DFT results

Compound  Symmetry  System  Functional  Median mean free path of heat carriers [nm]  Median speed of heat-carrying phonons [km/s]  τ_median of heat-conducting phonons [ps]
CoS2O6F2  P-3  at 300 K  r2SCAN+U+rVV10  12  2.5  4.7